Computed values

CaIn3Pd4 in Im-3m by r2SCAN (remark: doubtful) -> energy of mixing from CaPd and InPd in the Pm-3m structure -35.37 meV/atom